Calculated properties

compound  space group  system  functional  surface energy [J/m²]
Rh4Co  C2/m  (001) surface, 16.8 Å film  r2SCAN  2.39